crystal  case  method  remark  shortest distance from the molecule's Hf to the surface's Si [Å]  shortest distance from the molecule's N to the surface's Ti [Å]  height of the precursor's Hf above the undisturbed layer's top heavy atom [Å]  net Bader charge of the adsorbed molecule [e]
clean (001) surface of C54-TiSi2  tetrakis(dimethylamido)hafnium adsorbed on a full inhibitor layer of 3-hexyne (bound by hexyne → C6H9* + H*; 2.6 per nm²), less one molecule per cell,, 1.57 nm² of surface per supercell  r2SCAN+rVV10  the slab has a lower form  3.00  2.16  -0.8  -0.12